r²SCAN+rVV10 predicts that the reaction O-H* + HfCp(NMe2)3 → O-Hf(C5H5)(NMe2)2* + HNMe2 (HfCp(NMe2)3 = (cyclopentadienyl)tris(dimethylamido)hafnium) at a full inhibitor layer of butyltrihydroxysilane (bound by Si(nBu)(OH)3 + H* → SiC4H11O2* + H2O; 2.8 per nm²), less one molecule per cell, on OH-terminated amorphous SiO2 (4.1 OH nm⁻²) (1.45 nm² supercell) (remark: not checked against measurements; one patch of a glass that a learned potential made; the slab has a lower form) has a transition-state energy (relative to the separated reactants) of -1.17 eV, a shift of the transition-state energy by the inhibitor (inhibited less uninhibited surface, each at its best site) of 0.42 eV, a reaction energy (from the separated reactants to the adsorbed products) of -1.83 eV and a reaction energy (from the separated reactants to the separated products) of -1.00 eV.
rev-vdW-DF2//r²SCAN+rVV10 predicts that the reaction O-H* + BuCCH → O-(BuCCH·H)* (BuCCH = 1-hexyne) on amorphous Al2O3 with 7.2 OH per nm² (1.11 nm² cell) (remark: r2SCAN+rVV10 missed its lab check on barriers; one patch of a glass that a learned potential made; other bonds change too; the slab has a lower form) has a transition-state energy (relative to the separated reactants) of 0.58 eV.
r²SCAN+rVV10 gives the reaction Mo(PhEt)2 → Mo(PhEt)* + PhEt (Mo(PhEt)2 = bis(ethylbenzene)molybdenum) at a full inhibitor layer of butanal (bound by butanal → C4H8O*; 0.9 per nm²) on amorphous Si3N4 with 4.3 NH2 and 4.3 NH per nm² (1.16 nm² cell) (remark: not checked against measurements; from a constrained structure, not a true saddle; its edge-sharing tetrahedra may be unusually reactive; one patch of a glass that a learned potential made; the slab has a lower form) a transition-state energy (relative to the separated reactants) of 0.37 eV and a shift of the transition-state energy by the inhibitor (inhibited less uninhibited surface, each at its best site) of -0.43 eV.
r²SCAN+rVV10 gives the reaction [C6H13S]* + Mo(CO)6 → [C6H13S]Mo(CO)5* + CO at a full inhibitor layer of hexanethiol (bound by HexSH → C6H13S* + ½ H2; 6.1 per nm²) on bare W(110) (1.48 nm² cell) (remark: not checked against measurements; a higher saddle may lie on the way; from a constrained structure, not a true saddle; the top may be a constrained point on the way into the layer) a transition-state energy (relative to the separated reactants) of 1.84 eV.